We ran r²SCAN on AlGa4In2P7 (space group R3m) and found that its electron effective mass is 0.17 mₑ.
When Ag5S2Cl (space group C2/m) is calculated with HSE06, the electron effective mass is 0.29 mₑ.
When ordered NaLiMg0.5Zn0.5Te2 (space group Cm) (ε_[010] = +1.2%, uniaxial) is calculated with r2SCAN+rVV10, the electron effective mass is 0.20 mₑ.
When ordered KTa0.5Nb0.5O3 (space group Cm) (ε = +2% along [001], all other strain components zero) is calculated with optB88-vdW, the electron effective mass is 0.66 mₑ.
When CaGeTe2 (space group Imma) is calculated with r²SCAN, the electron effective mass is 0.12 mₑ.
We ran r²SCAN on Zn6MgS6Se (space group R3m) (at p = 0.5 GPa) and found that its electron effective mass is 0.19 mₑ.
When CO2 (space group R-3c) is calculated with HSE06+D3, the electron effective mass is 0.70 mₑ.
When C2H6Zn (space group P21/c) is calculated with GLLB-SC, the electron effective mass is 0.92 mₑ.
We ran LDA on SrGe2Br6 (space group C2/m) and found that its electron effective mass is 0.54 mₑ.
We ran HSE06 on ZrGeO4 (space group I41/a) and found that its electron effective mass is 0.98 mₑ.
When ordered GeS0.5Se0.5 (space group Pmn21) ((010) biaxial strain, ε = +0.8%) is calculated with r2SCAN+rVV10 (remark: doubtful), the electron effective mass is 0.30 mₑ.
We ran MS-PBEl on ordered GaSe0.5S0.5 (space group P21/m) and found that its electron effective mass is 0.19 mₑ.